DFT results

Hf2PdIr in Fm-3m, on the lattice of Hf2MnIr; DFT-LDA (remark: doubtful); avg. Fermi velocity vF: 5.434 10⁵ m/s
Ag2RuZr in P4/mmm; vdW-DF-cx (remark: doubtful); avg. Fermi velocity vF: 4.860 10⁵ m/s
AuIn2 in P4/mmm, on the lattice of PdIn2; r2SCAN-L (remark: doubtful); avg. Fermi velocity vF: 10.40 10⁵ m/s
ordered Ba0.5Sr0.5Au in P4/mmm; MS-B86bl (remark: doubtful); avg. Fermi velocity vF: 4.737 10⁵ m/s